Simulation summary

ordered Hf0.25Zr0.75N (P-3m1), P-3m1 order with 12% unlike pairs | DFT (PBE) | density of states within about 0.4 eV of the Fermi level: 0.274 states/eV per atom | energy relative to the P-6m2 order: 0.672 meV/atom
Ni5CoIr2Si8 (Pm), +2% uniaxial strain along [010], other dimensions held | DFT (LDA) | density of states within about 0.4 eV of the Fermi level: 0.329 states/eV per atom
rubidium-intercalated graphite (RbC8), at 16 GPa | DFT (r2SCAN) (remark: doubtful) | density of states within about 0.4 eV of the Fermi level: 0.155 states/eV per atom
SnTi2TaSe8 (P2/m) | DFT (LDA) | density of states within about 0.4 eV of the Fermi level: 0.386 states/eV per atom
AlB2N3 (P6_3/mmc) | DFT (PBEsol) | density of states within about 0.4 eV of the Fermi level: 0.380 states/eV per atom
CrN (I4/mmm) | DFT (PBE) (remark: doubtful) | density of states within about 0.4 eV of the Fermi level: 0.577 states/eV per atom
TaW3S2Se6 (Pm) | DFT (r2SCAN) | density of states within about 0.4 eV of the Fermi level: 0.224 states/eV per atom
ordered SnS0.75Se0.5Te0.75 (Pm) | optB86b-vdW | density of states within about 0.4 eV of the Fermi level: 0.299 states/eV per atom
Ni7CoSi4 (P-3m1), at 5 GPa | DFT (PBE) | density of states within about 0.4 eV of the Fermi level: 0.561 states/eV per atom
Pb3FeN3 (P63/m) | SCAN | density of states within about 0.4 eV of the Fermi level: 0.539 states/eV per atom
V3TaNb2C6 (P-6), +1.2% shear strain between [11-20] and [1-100] | DFT (PBEsol) | density of states within about 0.4 eV of the Fermi level: 0.526 states/eV per atom | energy relative to the unstrained cell: 0.308 meV/atom | shear stress: 0.756 GPa
Sn (Pm-3m), started as Pm-3m | DFT (r2SCAN) | density of states within about 0.4 eV of the Fermi level: 0.546 states/eV per atom
Hf2Ti3Mo3N8 (Pm), at 5 GPa | DFT (r2SCAN) | density of states within about 0.4 eV of the Fermi level: 0.351 states/eV per atom
CoCu2SiS4 (I-42m) | TPSS | density of states within about 0.4 eV of the Fermi level: 0.260 states/eV per atom | largest spin moment on one atom: 2.079 μB
Sn6W6Lu (P6/mmm) | DFT (PBE) | density of states within about 0.4 eV of the Fermi level: 0.535 states/eV per atom
VHf3O8 (Pmmm) | DFT (PBEsol) (remark: doubtful) | density of states within about 0.4 eV of the Fermi level: 0.213 states/eV per atom | spin polarisation near the Fermi level: 99.79 %
ordered LiMnP0.25As0.75 (P4mm) | DFT (PBE) (remark: doubtful) | density of states within about 0.4 eV of the Fermi level: 0.451 states/eV per atom
Al6N5Sb (Cm) | DFT (PBE) | density of states within about 0.4 eV of the Fermi level: 0.120 states/eV per atom
MoTiW2Se8 (Pmm2), at 1.5 GPa | r2SCAN+D3(BJ) | density of states within about 0.4 eV of the Fermi level: 0.244 states/eV per atom
CoCdO2 (Pmc2_1), spins alternating (100) planes | DFT (PBEsol) (remark: doubtful) | density of states within about 0.4 eV of the Fermi level: 0.531 states/eV per atom
Pb7C3Ge4 (R3m) | DFT (PBE) | density of states within about 0.4 eV of the Fermi level: 0.246 states/eV per atom
Hf3NbO8 (P2/m) | DFT (LDA) (remark: doubtful) | density of states within about 0.4 eV of the Fermi level: 0.262 states/eV per atom
Ba3Sn2Te7 (I4/mmm) | revPBE+D3(BJ) (remark: doubtful) | density of states within about 0.4 eV of the Fermi level: 0.341 states/eV per atom
Co2Ge (Pnma), -2% biaxial strain in the (010) plane | DFT (PBE) | density of states within about 0.4 eV of the Fermi level: 0.986 states/eV per atom | spin polarisation near the Fermi level: -18.06 % | largest spin moment on one atom: 0.605 μB